First-principles data

Formula	Method	Remark	Result
amorphous In37Mg27Sn19W17 oxide	r2SCAN+rVV10	a learned potential made the glass	ρ 6.276 g cm⁻³; Young's modulus 99.6 GPa; average cation coordination 5.50; average bond length 2.057 angstrom; formation energy -2.14 eV per atom
amorphous Hf₀.₈₃Al₀.₁₇O₁.₉₁₅	r2SCAN with HSE06's shift	a learned potential made the glass	calculated Tauc bandgap Eg 5.51 eV; n at 633 nm 2.049
amorphous Zr₀.₆₉Nb₀.₂₁Ge₀.₀₅Te₀.₀₅O₂.₁₀₅	r2SCAN+rVV10	a learned potential made the glass	ρ 5.292 g cm⁻³; Young's modulus 124 GPa; average cation coordination 6.20; average bond length 2.089 angstrom; formation energy -3.25 eV per atom
amorphous Al63Hf37 oxide	r²SCAN	a learned potential made the glass	dielectric constant κ (static) 11.5
amorphous Ge₂₂Se₂₆Te₅₂	r2SCAN with HSE06's shift	a learned potential made the glass	n at 1550 nm 3.596
amorphous Ga₀.₄₆Zn₀.₃₇W₀.₁₇O₁.₅₇	r²SCAN	a learned potential made the glass	dielectric constant κ (static) 12.1
amorphous Si53Y30La17 oxide	r2SCAN+rVV10	a learned potential made the glass	ρ 4.061 g cm⁻³; Young's modulus 81.5 GPa; average cation coordination 5.27; average bond length 2.082 angstrom; formation energy -3.40 eV per atom
amorphous As₁₇S₃₈.₄Sb₂₃Se₂₁.₆	r2SCAN+D3	a learned potential made the glass	formation energy -0.142 eV per atom
amorphous In₀.₆₉Si₀.₁₆W₀.₀₉Mg₀.₀₆O₁.₆₈₅	r2SCAN with HSE06's shift	a learned potential made the glass	calculated Tauc bandgap Eg 3.19 eV; n at 633 nm 1.980
amorphous Si oxynitride with 61% N	r²SCAN	a learned potential made the glass	dielectric constant κ (static) 6.59
amorphous Ga₀.₃₇Sn₀.₃Si₀.₂₂Ge₀.₁₁O₁.₈₁₅	r2SCAN+rVV10	a learned potential made the glass	ρ 4.690 g cm⁻³; Young's modulus 85.4 GPa; average cation coordination 4.73; average bond length 1.882 angstrom; formation energy -2.06 eV per atom
amorphous Ga₁₂Ge₄₀Se₄₈	r2SCAN+D3	a learned potential made the glass	formation energy -0.211 eV per atom
amorphous Ge₁₅In₁₅Te₇₀	r²SCAN	a learned potential made the glass	dielectric constant κ (static) 30.3
amorphous As₂₆S₁₈.₅Se₅₅.₅	a learned potential	-	ρ 3.836 g cm⁻³; number density 33.37 atoms/nm³; average coordination number Z 2.262
amorphous Si₀.₃₁Ti₀.₁₁Te₀.₅₈O₂	r2SCAN+rVV10	a learned potential made the glass	ρ 4.534 g cm⁻³; Young's modulus 52.3 GPa; average cation coordination 4.12; average bond length 1.847 angstrom; formation energy -1.90 eV per atom
amorphous Si₀.₆₅Ba₀.₃₅OxNy (N/(N+O) = 0.33)	r²SCAN	a learned potential made the glass	dielectric constant κ (static) 10.6
amorphous Si₀.₇₃Al₀.₂₇O₁.₈₆₅	r²SCAN	a learned potential made the glass	dielectric constant κ (static) 4.65
amorphous Ge₁₇Se₄₈Te₃₅	r2SCAN with HSE06's shift	a learned potential made the glass	n at 1550 nm 3.294
amorphous Hf₀.₅₃Si₀.₂₅Sr₀.₂₂O₁.₇₈	r2SCAN with HSE06's shift	a learned potential made the glass	calculated Tauc bandgap Eg 5.78 eV; n at 633 nm 1.841
amorphous Al₀.₅La₀.₃₆Si₀.₁₄O₁.₅₇	HSE06	a learned potential made the glass	calculated electronic band gap taking tail states into account 5.52 eV
amorphous Si₀.₆₂Al₀.₂B₀.₁₂P₀.₀₆O₁.₈₇	r2SCAN with HSE06's shift	a learned potential made the glass	calculated Tauc bandgap Eg 7.35 eV; n at 633 nm 1.488
amorphous Sn39In36Ga25 oxide	r2SCAN+rVV10	a learned potential made the glass	ρ 6.391 g cm⁻³; Young's modulus 118 GPa; average cation coordination 5.50; average bond length 2.063 angstrom; formation energy -1.82 eV per atom
amorphous Si68Mg22B10 oxynitride with 25% N	r²SCAN	a learned potential made the glass	dielectric constant κ (static) 5.90
amorphous La₀.₆₃Y₀.₃₇O₁.₅	r²SCAN	a learned potential made the glass	dielectric constant κ (static) 22.6